When Mg2Sn2SbP3 in No. 5 is calculated with r2SCANh, the net magnetic moment μ is 0.00 Bohr magnetons per atom. When GdNi3IrB in No. 191 is calculated with r2SCAN (remark: the magnetic order is undecided), the net magnetic moment μ is 1.08 Bohr magnetons per atom. We ran PBE on CeCu3Al6 in P-6m2 and found that its net magnetic moment μ is 0.07 Bohr magnetons per atom. We ran r2SCAN on KMo2O6 in No. 123 and found that its net magnetic moment μ is 0.00 Bohr magnetons per atom. We ran r2SCAN+rVV10 on Na2CuGaP2 in No. 72 and found that its net magnetic moment μ is 0.00 Bohr magnetons per atom. We ran r2SCAN+rVV10 on LaTh2C2 in No. 164 and found that its net magnetic moment μ is 0.15 Bohr magnetons per atom. When Mn(OH)Cl in No. 186 is calculated with r2SCAN+rVV10, the net magnetic moment μ is 0.00 Bohr magnetons per atom. We ran r2SCAN+U on Sr2FeSiO6 in Fm-3m and found that its net magnetic moment μ is 0.60 Bohr magnetons per atom.